Calculated properties

[r2SCAN meta-GGA] non-crystalline In–Ga–Zn oxide with [In]:[Ga]:[Zn] = 1:4:1, O atom (neighbours Ga at 1.86 Å (which has 4 O), Ga at 1.92 Å (5 O), In at 2.09 Å (5 O)), defect-free, melt-quenched sample 2 (remark: not checked against measurements; a learned potential made the glass): initial-state O 1s binding-energy shift (relative to its element's mean in the defect-free film) = 0.29 eV
[r2SCAN meta-GGA] non-crystalline In–Ga–Zn oxide with [In]:[Ga]:[Zn] = 5:1:6, O atom (bonded to 2 In and 2 Zn; to 3 In and 1 Zn without the defect; 2.24 Å from the defect) at an O vacancy (charge +2; the missing O was bonded to 2 In and 2 Zn; nearest metals Zn at 2.0 Å, Zn at 2.4 Å, In at 2.4 Å, In at 2.7 Å and Zn at 3.0 Å) (remark: not checked against measurements; a learned potential made the glass; without the cell's charged background, about 0.2 eV higher per unit of positive charge; with the core hole its sign may differ): initial-state O 1s binding-energy shift (relative to its element's mean in the defect-free film) = -0.11 eV, initial-state O 1s binding-energy shift (relative to the same atom without the defect) = 0.37 eV
[r2SCAN meta-GGA] amorphous InGaZnO4 of low density (5.24 g/cm³), O atom (bonded to 2 Ga and 2 Zn; 2.71 Å from the defect) at interstitial H (charge -1; as H on metal; nearest metals Zn at 1.6 Å, Zn at 2.6 Å, Ga at 2.7 Å, Zn at 3.1 Å and In at 3.1 Å) (remark: not checked against measurements; a learned potential made the glass; usually not the lowest form at this charge; without the cell's charged background, about 0.2 eV higher per unit of positive charge; with the core hole its sign may differ): initial-state O 1s binding-energy shift (relative to its element's mean in the defect-free film) = 0.39 eV, initial-state O 1s binding-energy shift (relative to the same atom without the defect) = -0.09 eV
[r2SCAN meta-GGA] non-crystalline In–Ga–Zn oxide with [In]:[Ga]:[Zn] = 1:1:2, O atom (neighbours Ga at 1.79 Å (which has 4 O), Zn at 1.86 Å (4 O), Zn at 1.95 Å (3 O); 2.41 Å from the defect) at an O vacancy holding two H (charge 0; as two H on metals; the missing O was bonded to 1 In, 1 Ga and 2 Zn; nearest metals In at 1.9 Å, Zn at 2.4 Å, Zn at 2.4 Å, Ga at 2.7 Å and Zn at 3.4 Å) (remark: not checked against measurements; a learned potential made the glass; includes a lasting rearrangement of the glass; with the core hole its sign may differ): initial-state O 1s binding-energy shift (relative to its element's mean in the defect-free film) = 0.14 eV, initial-state O 1s binding-energy shift (relative to the same atom without the defect) = -0.66 eV
[r2SCAN meta-GGA] amorphous indium zinc oxide with an atomic In:Zn ratio of 5:1, O atom (bonded to 2 In and 1 Zn; to 3 In and 1 Zn without the defect; 3.12 Å from the defect) at an O vacancy holding one H (charge +1; as H on metal; the missing O was bonded to 1 In and 2 Zn; nearest metals In at 1.8 Å, Zn at 2.1 Å, Zn at 2.7 Å, In at 3.6 Å and In at 3.6 Å) (remark: not checked against measurements; a learned potential made the glass; without the cell's charged background, about 0.2 eV higher per unit of positive charge; with the core hole its sign may differ): initial-state O 1s binding-energy shift (relative to its element's mean in the defect-free film) = -0.21 eV, initial-state O 1s binding-energy shift (relative to the same atom without the defect) = -0.39 eV
[r2SCAN meta-GGA] non-crystalline In–Ga–Zn oxide with [In]:[Ga]:[Zn] = 3:1:2, O atom (neighbours Zn at 1.95 Å (which has 4 O), Zn at 2.14 Å (4 O), In at 2.16 Å (5 O), In at 2.25 Å (5 O); 2.63 Å from the defect) at an O vacancy (charge 0; the missing O was bonded to 1 In and 3 Zn; nearest metals In at 1.7 Å, Zn at 2.0 Å, Zn at 2.3 Å, Zn at 2.5 Å and Zn at 3.4 Å) (remark: not checked against measurements; a learned potential made the glass; it may ionize in a larger cell; with the core hole its sign may differ): initial-state O 1s binding-energy shift (relative to its element's mean in the defect-free film) = 0.29 eV, initial-state O 1s binding-energy shift (relative to the same atom without the defect) = 0.61 eV
[r2SCAN meta-GGA] non-crystalline In–Ga–Zn oxide with [In]:[Ga]:[Zn] = 4:1:1, O atom (bonded to 4 In; 2.74 Å from the defect) at an O vacancy holding two H (charge +2; as one H on metal and a hydroxyl; the missing O was bonded to 4 In; nearest metals In at 2.1 Å, In at 2.2 Å, In at 2.3 Å, In at 2.7 Å and In at 3.6 Å) (remark: not checked against measurements; a learned potential made the glass; includes a lasting rearrangement of the glass; without the cell's charged background, about 0.2 eV higher per unit of positive charge; with the core hole its sign may differ): initial-state O 1s binding-energy shift (relative to its element's mean in the defect-free film) = 0.66 eV, initial-state O 1s binding-energy shift (relative to the same atom without the defect) = -0.05 eV
[r2SCAN meta-GGA] amorphous indium gallium oxide with an atomic In:Ga ratio of 1:2, O atom (of a hydroxyl; neighbours Ga at 1.95 Å (which has 5 O), In at 2.29 Å (5 O); H at 0.972 Å; 0.97 Å from the defect) at interstitial H (charge -1; as a hydroxyl; nearest metals Ga at 2.4 Å, In at 2.5 Å, In at 2.8 Å, Ga at 2.9 Å and Ga at 3.0 Å) (remark: not checked against measurements; a learned potential made the glass; it may ionize in a larger cell; metals trap two of the electrons, and in HSE06 such forms are almost never as stable as charge +1; without the cell's charged background, about 0.2 eV higher per unit of positive charge; with the core hole its sign may differ): initial-state O 1s binding-energy shift (relative to its element's mean in the defect-free film) = 0.58 eV, initial-state O 1s binding-energy shift (relative to the same atom without the defect) = 0.70 eV
[r2SCAN meta-GGA] amorphous gallium zinc oxide with an atomic Ga:Zn ratio of 2:1, O atom (bonded to 2 Ga and 1 Zn; 2.74 Å from the defect) at interstitial H (charge -1; as H on metal; nearest metals Ga at 1.6 Å, Ga at 2.1 Å, Ga at 2.9 Å, Zn at 3.1 Å and Zn at 3.2 Å) (remark: not checked against measurements; a learned potential made the glass; usually not the lowest form at this charge; includes a lasting rearrangement of the glass; without the cell's charged background, about 0.2 eV higher per unit of positive charge; with the core hole its sign may differ): initial-state O 1s binding-energy shift (relative to its element's mean in the defect-free film) = -0.21 eV, initial-state O 1s binding-energy shift (relative to the same atom without the defect) = -0.21 eV
[r2SCAN meta-GGA] non-crystalline In–Ga–Zn oxide with [In]:[Ga]:[Zn] = 1:1:4, O atom (neighbours Ga at 1.89 Å (which has 4 O), Zn at 2.03 Å (4 O), Ga at 2.15 Å (5 O), In at 2.17 Å (5 O)), defect-free, melt-quenched sample 3 (remark: not checked against measurements; a learned potential made the glass): initial-state O 1s binding-energy shift (relative to its element's mean in the defect-free film) = 0.27 eV
[r2SCAN meta-GGA] amorphous gallium zinc oxide with an atomic Ga:Zn ratio of 1:1, O atom (bonded to 1 Ga and 2 Zn; 2.53 Å from the defect) at interstitial H (charge -1; as H on metal; nearest metals Ga at 1.6 Å, Zn at 2.4 Å, Ga at 3.0 Å, Ga at 3.2 Å and Zn at 3.3 Å) (remark: not checked against measurements; a learned potential made the glass; usually not the lowest form at this charge; without the cell's charged background, about 0.2 eV higher per unit of positive charge; with the core hole its sign may differ): initial-state O 1s binding-energy shift (relative to its element's mean in the defect-free film) = -0.83 eV, initial-state O 1s binding-energy shift (relative to the same atom without the defect) = -0.11 eV
[r2SCAN meta-GGA] amorphous gallium zinc oxide with an atomic Ga:Zn ratio of 5:1, O atom (bonded to 3 Ga; 1.99 Å from the defect) at interstitial H (charge -1; as a hydroxyl; nearest metals Ga at 2.3 Å, Ga at 2.4 Å, Ga at 2.4 Å, Ga at 2.9 Å and Ga at 3.0 Å) (remark: not checked against measurements; a learned potential made the glass; metals trap two of the electrons, and in HSE06 such forms are almost never as stable as charge +1; without the cell's charged background, about 0.2 eV higher per unit of positive charge; with the core hole its sign may differ): initial-state O 1s binding-energy shift (relative to its element's mean in the defect-free film) = -0.51 eV, initial-state O 1s binding-energy shift (relative to the same atom without the defect) = -0.78 eV
[r2SCAN meta-GGA] non-crystalline In–Ga–Zn oxide with [In]:[Ga]:[Zn] = 2:1:3, O atom (bonded to 2 In, 1 Ga and 1 Zn; to 3 In and 1 Ga without the defect; 2.75 Å from the defect) at interstitial H (charge -1; as a hydroxyl; nearest metals Zn at 2.4 Å, Ga at 2.5 Å, In at 2.7 Å, In at 2.7 Å and In at 2.7 Å) (remark: not checked against measurements; a learned potential made the glass; metals trap two of the electrons, and in HSE06 such forms are almost never as stable as charge +1; includes a lasting rearrangement of the glass; without the cell's charged background, about 0.2 eV higher per unit of positive charge; with the core hole its sign may differ): initial-state O 1s binding-energy shift (relative to its element's mean in the defect-free film) = -0.53 eV, initial-state O 1s binding-energy shift (relative to the same atom without the defect) = -0.31 eV
[r2SCAN meta-GGA] non-crystalline In–Ga–Zn oxide with [In]:[Ga]:[Zn] = 2:1:2, O atom (bonded to 1 In and 3 Zn; 3.73 Å from the defect) at interstitial H (charge +1; as a hydroxyl; nearest metals Ga at 2.3 Å, Ga at 2.3 Å, Zn at 2.7 Å, In at 2.8 Å and Zn at 3.0 Å) (remark: not checked against measurements; a learned potential made the glass; without the cell's charged background, about 0.2 eV higher per unit of positive charge; with the core hole its sign may differ): initial-state O 1s binding-energy shift (relative to its element's mean in the defect-free film) = -0.37 eV, initial-state O 1s binding-energy shift (relative to the same atom without the defect) = 0.14 eV
[r2SCAN meta-GGA] amorphous indium gallium oxide with an atomic In:Ga ratio of 1:1, O atom (bonded to 2 In and 1 Ga; 3.49 Å from the defect) at interstitial H (charge -1; as H on metal; nearest metals Ga at 1.7 Å, Ga at 2.2 Å, In at 2.3 Å, In at 2.9 Å and Ga at 3.1 Å) (remark: not checked against measurements; a learned potential made the glass; usually not the lowest form at this charge; includes a lasting rearrangement of the glass; without the cell's charged background, about 0.2 eV higher per unit of positive charge; with the core hole its sign may differ): initial-state O 1s binding-energy shift (relative to its element's mean in the defect-free film) = -0.21 eV, initial-state O 1s binding-energy shift (relative to the same atom without the defect) = 0.20 eV
[r2SCAN meta-GGA] non-crystalline In–Ga–Zn oxide with [In]:[Ga]:[Zn] = 3:1:1, O atom (bonded to 3 In; 2.64 Å from the defect) at an O vacancy holding two H (charge 0; as two H on metals; the missing O was bonded to 3 In; nearest metals In at 2.0 Å, In at 2.2 Å, In at 2.5 Å, Zn at 2.6 Å and In at 3.6 Å) (remark: not checked against measurements; a learned potential made the glass; with the core hole its sign may differ): initial-state O 1s binding-energy shift (relative to its element's mean in the defect-free film) = -0.34 eV, initial-state O 1s binding-energy shift (relative to the same atom without the defect) = -0.06 eV